Simulation summary

When triclinic Mg₂Pb₂Se₃Te (P1, No. 1) is calculated with r²SCAN, the enthalpy of formation is -0.9 eV atom⁻¹.
We ran MACE-MPA-0 (machine-learned potential) on trigonal Pd-Au-Ni-Sn compound PdAuNiSn₂ (P3m1, No. 156) and found that its enthalpy of formation is -0.3 eV atom⁻¹.
When trigonal Ag-Cu compound Ag₄Cu₅ (P3m1, No. 156) is calculated with GGA-PBEsol, the enthalpy of formation is 0.1 eV atom⁻¹.
We ran AM05 on tetragonal Ti-Au-Al compound TiAuAl (I4mm, No. 107) (remark: doubtful: it includes the strain energy of another functional's geometry) and found that its enthalpy of formation is -0.5 eV atom⁻¹.
When LaSnO2Br (Fmm2) is calculated with MACE-MPA-0 (machine-learned potential), the enthalpy of formation is -2.4 eV atom⁻¹.
When cubic V-Co-Ru compound V₄Co₃Ru (Im3̄m, No. 229) is calculated with RPA@PBEsol (remark: doubtful: it includes the strain energy of another functional's geometry), the enthalpy of formation is -0.1 eV atom⁻¹.
We ran r²SCAN on orthorhombic Y₄BSe₃ (Cmmm, No. 65) and found that its enthalpy of formation is -1.7 eV atom⁻¹.
When orthorhombic scandium zinc germanide Sc₂Zn₃Ge (Fmmm, No. 69) is calculated with GGA-PBEsol, the enthalpy of formation is -0.5 eV atom⁻¹.
We ran SevenNet-0 (machine-learned potential) on tetragonal Zr-Pt compound ZrPt₈ (I4/mmm, No. 139) and found that its enthalpy of formation is -0.5 eV atom⁻¹.
When triclinic H₃CdSI₃ (P1, No. 1) is calculated with r²SCAN+rVV10 (remark: doubtful: it includes the strain energy of another functional's geometry), the enthalpy of formation is -0.5 eV atom⁻¹.
When tetragonal magnesium cobalt germanide Mg₂Co₂Ge (P4/mbm, No. 127) is calculated with r²SCAN, the enthalpy of formation is 0.0 eV atom⁻¹.
We ran r²SCAN on Pt2Pd8Sn (C2/m) and found that its enthalpy of formation is -0.2 eV atom⁻¹.
When monoclinic Pd-In-Sn compound Pd₃InSn (C2/m, No. 12) is calculated with r²SCAN+rVV10, the enthalpy of formation is -0.5 eV atom⁻¹.
We ran r²SCAN on tetragonal Hf₄ON₄ (I4/m, No. 87) and found that its enthalpy of formation is -2.3 eV atom⁻¹.
We ran r²SCAN on rhombohedral Ba-Ni-Zn compound Ba₂NiZn (R3m, No. 160) and found that its enthalpy of formation is -0.1 eV atom⁻¹.
We ran HSE on tetragonal Ta-Au compound TaAu₅ (P4/mmm, No. 123) (remark: doubtful: it includes the strain energy of another functional's geometry) and found that its enthalpy of formation is 0.0 eV atom⁻¹.